Simulation summary

Compound; Symmetry; System; Functional; Ionization potential [eV]
Tl6Si2O7; P-3; (10-10) surface plane; r²SCAN; 4.43
MgBaO2; Cmcm; (130) surface plane; r²SCAN; 3.57
GdLi2SiN3; C2/m; (11-1) surface plane; r²SCAN; 2.25
Al6Ge5; R-3c; (01-12) surface; r²SCAN; 4.64